At the CCSD(T)//PBE0-D3(BJ) level, the gas-phase reaction TiHCl3 → TiCl2 + HCl (remark: not checked against measurements) shows an enthalpy change of the reaction at 298 K of 231.4 kJ mol⁻¹.
At the ωB97M-V//PBE0-D3(BJ) level, the gas-phase reaction Sb(NiPr2)3 → SbH(NiPr2)2 + iPrN=CMe2 (remark: not checked against measurements) shows an enthalpy change of the reaction at 298 K of 65.0 kJ mol⁻¹, a G(products) − G(reactants) at 298 K and 1 bar of -4 kJ mol⁻¹, a G(products) − G(reactants) at 500 K and 1 bar of -51 kJ mol⁻¹ and a G(products) − G(reactants) at 700 K and 1 bar of -97 kJ mol⁻¹.